Computed values

Compound; Symmetry; System; Method; Volume [Å3/atom]
orthorhombic Sc3AlO; Pmmm; -; DFT-PBEsol; 16.7
GaBNP; P3m1; -1.2% biaxial strain in the (0001) plane; LAK; 11.8
orthorhombic Al3P2As; C222; at a pressure of 3 GPa; PET-OMat-S (machine-learned potential); 20.9
Nb2In; I4/mmm; -; DFT-PBEsol; 18.8